Calculations on Sn4SI6 (space group C2/m) with r²SCAN+rVV10 shifted to the HSE06 gap yield a refractive index extrapolated to infinite wavelength of 2.81, a high-frequency relative permittivity of 7.88, an index of refraction n for 589 nm light of 3.21, a birefringence Δn at long wavelengths of 0.142, a refractive-index anisotropy at 589 nm of 0.218 and a direct absorption onset at α = 1 μm⁻¹ of 2.43 eV.
Calculations on Sr2SI2 (space group R-3m) with r²SCAN+rVV10 shifted to the HSE06 gap yield a refractive index extrapolated to infinite wavelength of 1.97, a high-frequency relative permittivity of 3.88, an index of refraction n for 589 nm light of 2.03, a birefringence Δn at long wavelengths of 0.005, a refractive-index anisotropy at 589 nm of 0.006 and a V-number of 22.
Calculations on Cs2Ni3Se4 (space group Fmmm) with r²SCAN+rVV10 shifted to the HSE06 gap yield a refractive index extrapolated to infinite wavelength of 2.52, a high-frequency relative permittivity of 6.37, an index of refraction n for 589 nm light of 2.86, a birefringence Δn at long wavelengths of 0.161, a refractive-index anisotropy at 589 nm of 0.138 and a direct absorption onset at α = 1 μm⁻¹ of 2.41 eV.
Calculations on MgBeTe2 (space group Pmn21) with r²SCAN+rVV10 shifted to the HSE06 gap yield a refractive index extrapolated to infinite wavelength of 2.45, a high-frequency relative permittivity of 5.99, an index of refraction n for 589 nm light of 2.59, a birefringence Δn at long wavelengths of 0.026, a refractive-index anisotropy at 589 nm of 0.032 and a direct absorption onset at α = 1 μm⁻¹ of 3.74 eV.
Calculations on Ba2As2TeO9 (space group P-1) with r²SCAN shifted to the HSE06 gap yield a refractive index extrapolated to infinite wavelength of 1.82, a high-frequency relative permittivity of 3.31, an index of refraction n for 589 nm light of 1.85, a birefringence Δn at long wavelengths of 0.072, a refractive-index anisotropy at 589 nm of 0.083 and a V-number of 37.
Calculations on Rb3K2TlBr6 (space group C2/m) with r²SCAN+rVV10 shifted to the HSE06 gap yield a refractive index extrapolated to infinite wavelength of 1.70, a high-frequency relative permittivity of 2.90, an index of refraction n for 589 nm light of 1.74, a birefringence Δn at long wavelengths of 0.006, a refractive-index anisotropy at 589 nm of 0.006 and a V-number of 28.
Calculations on europium chlorapatite (Eu5(PO4)3Cl) with r²SCAN shifted to the HSE06 gap yield a refractive index extrapolated to infinite wavelength of 1.81, a high-frequency relative permittivity of 3.27, an index of refraction n for 589 nm light of 1.86, a birefringence Δn at long wavelengths of 0.011, a refractive-index anisotropy at 589 nm of 0.013 and a V-number of 20.
Calculations on PaWO4 (space group I-4m2) with r²SCAN+U shifted to the HSE06 gap yield a refractive index extrapolated to infinite wavelength of 2.27, a high-frequency relative permittivity of 5.15, an index of refraction n for 589 nm light of 2.61, a birefringence Δn at long wavelengths of 0.188, a refractive-index anisotropy at 589 nm of 0.368 and a direct absorption onset at α = 1 μm⁻¹ of 1.92 eV.
With r²SCAN+U shifted to the HSE06 gap, we obtain for Li2CrV(PO4)2(OH)2 (space group P-1) a refractive index extrapolated to infinite wavelength of 1.74, a high-frequency relative permittivity of 3.03, an index of refraction n for 589 nm light of 1.76, a birefringence Δn at long wavelengths of 0.021, a refractive-index anisotropy at 589 nm of 0.022 and a V-number of 41.
Calculations on KCu3Te2 (space group C2/m) with r²SCAN shifted to the HSE06 gap yield a refractive index extrapolated to infinite wavelength of 2.84, a high-frequency relative permittivity of 8.04, an index of refraction n for 589 nm light of 3.19, a birefringence Δn at long wavelengths of 0.204, a refractive-index anisotropy at 589 nm of 0.177 and a direct absorption onset at α = 1 μm⁻¹ of 1.47 eV.
With r²SCAN shifted to the HSE06 gap, we obtain for CuZnAs2O7 (space group P21/c) a refractive index extrapolated to infinite wavelength of 1.79, a high-frequency relative permittivity of 3.21, an index of refraction n for 589 nm light of 1.82, a birefringence Δn at long wavelengths of 0.111, a refractive-index anisotropy at 589 nm of 0.123 and a V-number of 40.
With r²SCAN shifted to the HSE06 gap, we obtain for Fr2KCrH6 (space group Fm-3m) a refractive index extrapolated to infinite wavelength of 1.80, a high-frequency relative permittivity of 3.23, an index of refraction n for 589 nm light of 1.84, a V-number of 28, a direct absorption onset at α = 1 μm⁻¹ of 4.91 eV and a calculated onset–gap separation (E_onset − E_gap) of 0.27 eV.